DFT results

fluorinated HfO2(-111) (monoclinic, rearranged, with F) + 3.1 adsorbed HF per nm², 1.31 nm² cell | r2SCAN+rVV10 (remark: a rebuilt layer, which a real surface needn't reach; from a provisional projection) | mean ICOHP of the intact back bonds to O before the modification (lifted surface Hf bonded to 1 F of the added atoms): -5.61 eV | mean ICOHP of the intact back bonds to O after the modification (lifted surface Hf bonded to 1 F of the added atoms): -4.39 eV
MgO(111) (hydroxylated, initial bridging OH: 13.1 nm⁻², HCl adsorbed: 6.6 nm⁻²), 0.92 nm² cell | r2SCAN+rVV10 (remark: a rebuilt layer, which a real surface needn't reach; from a provisional projection) | mean ICOHP of the intact back bonds to O before the modification (lifted surface Mg bonded to 2 Cl of the added atoms): -1.52 eV | mean ICOHP of the intact back bonds to O after the modification (lifted surface Mg bonded to 2 Cl of the added atoms): -1.44 eV
initially bare rutile TiO2(110), after replacing 5.2 O per nm² by S, 1.15 nm² cell | r2SCAN+rVV10 (remark: from a provisional projection; sensitive to the slab's thickness) | mean ICOHP of the intact back bonds to O before the modification (surface Ti bonded to 1 S of the added atoms): -4.24 eV | mean ICOHP of the intact back bonds to O after the modification (surface Ti bonded to 1 S of the added atoms): -4.51 eV